1. orthorhombic ZrTi<sub>7</sub>C<sub>2</sub>N<sub>2</sub> in Imm2: PBEsol isotropic aggregate V<sub>P</sub> 8.380 km s⁻¹, polycrystalline shear wave velocity 4.813 km s⁻¹, θ<sub>D</sub> from elastic constants 678.5 K